Computed values

formula; symmetry; case; theory; result
Ti5CN4; I4/m; constrained to the Hf5CN4 lattice; DFT-PBE; electronic density of states near the Fermi level (within about 0.2 eV) 0.454 states/eV per atom
Mg2PtAg; P4/mmm; -; WC; "electronic density of states near the Fermi level (within about 0.2 eV) 0.331 states/eV per atom; mean carrier speed at the Fermi energy 7.946 10⁵ m/s"
Ta; Im-3m; -; DFT-PBEsol; "electronic density of states near the Fermi level (within about 0.2 eV) 1.312 states/eV per atom; mean carrier speed at the Fermi energy 6.101 10⁵ m/s"
V2F; Fmmm; -; RPBE; "electronic density of states near the Fermi level (within about 0.2 eV) 0.804 states/eV per atom; mean carrier speed at the Fermi energy 3.029 10⁵ m/s"